PbFCl-type SrFBr by PBEsol -> lowest optical phonon at the zone centre (negative if imaginary) 90.94 cm⁻¹, mean lattice thermal conductivity at 300 K 2.772 W/(m K), lattice thermal conductivity across the c axis at 300 K 3.233 W/(m K), lattice thermal conductivity along the c axis at 300 K 1.852 W/(m K), mean lattice thermal conductivity at 300 K with a single isotope of each element 2.788 W/(m K)
Na3Ag2AuF6 (space group C2/m, no. 12), (001) biaxial strain, ε = -0.8% by MS-PBEl -> volume 16.0 Å³/atom
GaN (gallium nitride) (space group R3m, no. 160) by LDA -> calculated band gap 1.84 eV; vs experiment: GaN (P63mc): band gap = 3.39 eV (bulk)
Ca3La3AsP2S3 (space group Cm, no. 8) by HISS -> calculated band gap 1.64 eV
BaMg2As2O8 (space group R-3), at 4.5 GPa by HSE06+BSE -> binding energy of the lowest direct exciton 0.801 eV, energy of the lowest bright exciton 4.952 eV, refractive index at 589 nm with excitons 1.845
HgMg3STe3 (space group P3m1, no. 156) by r2SCAN (remark: without LO-TO splitting) -> highest zone-center phonon frequency 361 cm-1
NbOCl2Br (space group C2/m) by rVV10 -> volume 23.9 Å³/atom
Y2H2SeS3 (space group Pm), +1.5% uniaxial strain along [010] by HSE06+D3(BJ) (remark: without LO-TO splitting) -> highest zone-center phonon frequency 2669 cm-1